[r2SCAN+rVV10] a shorted capacitor of wurtzite Ga0.67Sc0.33N (0001) between W-ended WN(0001) electrodes, 8 cation planes thick, ordered alloy with zigzag chains of the rarer cation, NiAs-type WN strained to fit the film, single domain, planes counted from the interface that the polarization points away from (remark: not checked against measurements; an interface reacted): Bader charge averaged over the cations in cation plane 1 = 1.02 e, Bader charge averaged over the cations in cation plane 2 = 1.66 e, Bader charge averaged over the cations in cation plane 3 = 1.70 e, Bader charge averaged over the cations in cation plane 4 = 1.70 e, Bader charge averaged over the cations in cation plane 5 = 1.70 e, Bader charge averaged over the cations in cation plane 6 = 1.70 e